Computed values

* amorphous InGaZnO4 (cooled at 270 K/ps), O atom (bonded to 2 Ga and 1 Zn; 3.58 Å from the defect) at an O vacancy (charge +2; the missing O was bonded to 3 In and 1 Ga; nearest metals In at 2.0 Å, In at 2.2 Å, Ga at 2.8 Å, In at 2.8 Å and In at 3.5 Å): DFT (r2SCAN) (remark: not checked against measurements; a learned potential made the glass; the structure isn't a minimum in HSE06; includes a lasting rearrangement of the glass; without the cell's charged background, about 0.2 eV higher per unit of positive charge; with the core hole its sign may differ) ΔE$_B$(O 1s, initial state) with respect to the pristine-film O average 0.08 eV, initial-state ΔBE(O 1s) vs. the same atom without the defect -0.50 eV